Calculated properties

According to r²SCAN ΔSCF, Zr substituting for Ga in indium gallium zinc oxide (P2/m) (Ga and Zn ordered in rows, charge +1, atom: O with 1 Ga at 1.89 Å, 2 Zn at 2.03 to 2.04 Å and 1 Zr at 2.21 Å, 2.2 Å from the defect) (remark: such values missed their lab check) has an oxygen 1s core-electron binding energy minus its value at the same site in the defect-free lattice of 0.73 eV, an O 1s core-level binding energy shift relative to the average over O sites in the perfect crystal of 0.81 eV, an initial-state term of ΔE_B(O 1s) (defective minus perfect crystal, same site) of 0.72 eV and a final-state term of the O 1s CLS (referenced to the equivalent site in the defect-free bulk) of 0.01 eV.